B3LYP gives tetragonal ordered Cs0.5K0.5F (space group #123) (remark: doubtful: it includes the strain energy of another functional's geometry) an enthalpy of mixing ΔH_mix from the Fm-3m end members CsF and KF of 58.52 meV per atom.